DFT results

DFT (r2SCAN) predicts that stannite copper cadmium tin selenide has a ΔHf of -0.45 eV/atom.
r2SCAN+rVV10 predicts that a (110)-oriented Ag1 In1 Se1 Te1 surface (Cc, monoclinic) (Ag termination above Te, from the bulk band edges) has a VBM depth below vacuum of 5.17 eV.
DFT (r2SCAN) gives a (100)-oriented η-carbide-type Ti4Cu2O surface (half a plane of Ti2O2 termination above 2 Cu) a scalar surface stress ½ Tr f (positive if tensile) of 2.1 N/m.
hybrid DFT (HSE06) gives the (010) surface of V2Te2O9 (Fdd2) (ending in O over O and V, from the bulk band edges) a VBM depth below vacuum of 9.29 eV.